BN [#216], C incorporated on the B sublattice, charge state -1 | r²SCAN (remark: such values missed their lab check) | nitrogen 1s initial-state core-level shift (CLS) in binding energy with respect to the pristine crystal, for the one atom with the lower value among 2 inequivalent types 1.5 Å from the center of the defect 0.00 eV | average initial-state N 1s core-level shift (CLS, binding-energy scale) from pristine bulk for 2 atoms in the shell 1.5 Å from the defect center, higher in value of the shell's 2 environments 0.43 eV | initial-state shift in N 1s core-electron binding energy (ΔCEBE) from its perfect-crystal value, for a single atom 2.4 Å from the defect center -2.91 eV | initial-state N 1s core-level binding energy shift relative to the pristine crystal, averaged over 2 atoms at 2.5 Å from the defect center (lower value of 2 inequivalent site types at that distance) -0.61 eV | N 1s BE(defective) − BE(pristine), initial state only, single atom, higher-valued of 2 kinds of site at 2.5 Å from the defect centre -0.43 eV | initial-state shift in N 1s core-electron binding energy (ΔCEBE) from its perfect-crystal value, for a single atom 3.6 Å from the defect center -2.30 eV
hydroxylated α-Al2O3(0001) slab carrying 15.3 bridging OH groups per square nanometer of surface, adsorbed product of the step O-H* + Hf(OMe)4 → O-Hf(OMe)3* + MeOH, coverage 0.73 × 10¹⁴ cm⁻² | r2SCAN on r2SCAN+rVV10 geometries (remark: the product may have lower forms) | vacuum level (VL) shift due to the adsorbate, referenced to the adsorbate-free surface 0.53 eV
InGaZnO4 (amorphous, quench rate = 270 K/ps), Zn atom (bonded to 4 O; 2.55 Å from the defect) at interstitial H (charge +1; as a hydroxyl; nearest metals Ga at 2.4 Å, Zn at 2.6 Å, Ga at 2.6 Å, In at 2.7 Å and In at 2.7 Å) | r²SCAN (remark: such values missed their lab check; a learned potential made the glass) | ⁶⁷Zn quadrupolar coupling constant C_Q 34.0 MHz | asymmetry parameter η of the electric field gradient tensor 0.32
F/NH-terminated β-Si3N4(0001) (6.0 F/nm², 6.0 NH/nm²), ligand transfer F* + BCl3 → Cl* + BFCl2, which hands Cl to a top Si atom (originally bonded to 3 N and 1 F), cell area 1.50 nm² | transition-state theory on RPBE//r2SCAN+rVV10 (remark: r2SCAN+rVV10 missed its lab check on barriers) | log10(rate/s⁻¹) per free site, from the gas at 1 Torr and 150 °C -26.2 | log10(rate/s⁻¹) per free site, from the gas at 1 Torr and 250 °C -21.0 | log10(rate/s⁻¹) per free site, from the gas at 1 Torr and 350 °C -17.5
N2 molecule at an interstitial site in amorphous InGaZnO with an In:Ga:Zn ratio of 1:1:2, site adjoining a void, optimized at q = 0 to molecular N2, one N with no M–N bond, the other with a 2.57 Å bond to In, ε_F at the CBM, chemical potential from N2 gas | DD-PBE0 (remark: a learned potential made the glass; not checked against measurements; without dispersion; one site in one model) | E_f (q = 0) 1.22 eV
rhombohedral BaTiO3 | G0W0@PBEsol on r2SCAN+rVV10 geometries (remark: not checked against measurements) | computed bandgap 4.30 eV; vs experimental value: BaTiO3 (perovskite, P4mm): band gap = 3.3 eV (approximate)
polar orthorhombic (Pca21) HfO2 with Ca on 3.12% of the cation sites and compensating vacancies on 1.56% of the O sites, (111) film at -2% biaxial strain, one quasi-random Hf31CaO63 cell | HSE06 on r2SCAN+rVV10 geometries (remark: not checked against measurements) | computed bandgap (counting any defect levels) 5.26 eV
pristine Mo(110), MoO2Cl2 adsorbed on a full inhibitor layer of butanoic acid (bound by nPrCOOH → C4H7O* + O* + ½ H2; 3.9 per nm²), less one molecule per cell,, supercell area of 1.54 nm² | transition-state theory on optB88-vdW//r2SCAN+rVV10 (remark: not checked against measurements; with estimated vibrations) | Arrhenius activation energy for molecular desorption (400 °C) 2.42 eV | log10 of the first-order rate constant for molecular desorption in s⁻¹ at 250 °C -5.2 | log10 of the first-order rate constant for molecular desorption in s⁻¹ at 400 °C 0.1 | log10 of the first-order rate constant for molecular desorption in s⁻¹ at 550 °C 3.3
layer of adsorbed C5H5 on a Rh(111) slab, A = 1.57 nm² | optB88-vdW//rev-vdW-DF2 (remark: not checked against measurements) | ΔE_f per adsorbate at 0.6 nm^-2 vs. CH4(g) and H2(g), mean 3.63 eV | ΔE_f per adsorbate at 1.3 nm^-2 vs. CH4(g) and H2(g), mean 3.70 eV | ΔE_f per adsorbate at 1.9 nm^-2 vs. CH4(g) and H2(g), mean 3.75 eV | ΔE_f per adsorbate at 2.5 nm^-2 vs. CH4(g) and H2(g), mean 3.81 eV | ΔE_f per adsorbate at 3.2 nm^-2 vs. CH4(g) and H2(g), mean 4.28 eV
amorphous TiO2 surface bearing 4.1 OH groups per nm², reaction O-H* + TiCl4 → O-TiCl3* + HCl at a full inhibitor layer of acetic acid (bound by AcOH + OH* → C2H3O2* + H2O; 4.1 per nm²), less one molecule per cell,, supercell area of 1.46 nm² | ωB97M-V//r2SCAN+rVV10 (remark: not checked against measurements; one patch of a glass that a learned potential made) | transition-state energy relative to the separated reactants -0.37 eV | reaction barrier from the adsorbed state 0.46 eV | ΔE_TS, inhibited minus uninhibited surface, each at its best site 0.61 eV | energy of the adsorbed products relative to the separated reactants -0.91 eV | net reaction energy with reactants and products at infinite separation -0.60 eV
Y–Ge co-doped polar o-phase HfO2 (Pca2_1) with Y on 12.5% and Ge on 6.25% of cation sites, compensated by vacancies on 3.12% of O sites, σ = 0, one Hf26Y4Ge2O62 SQS supercell, coherent polarization reversal with polar/spacer layer exchange | GGA-PBEsol (remark: not checked against measurements) | polarisation switching barrier 37.8 meV per formula unit | energy of the polarization-reversed state with respect to the starting state, for a fixed dopant arrangement 16.7 meV per formula unit | P_s = ΔP/2 along the c axis 41.8 μC/cm²
amorphous indium gallium zinc oxide (In:Ga:Zn = 2:3:1 in atomic ratio) with interstitial hydrogen, electron chemical potential at the CBM, 32 sampled sites that can bind excess electrons | HSE06 (remark: a learned potential made the glass) | sites stable in the +1 charge state, as a share of all sites 100 %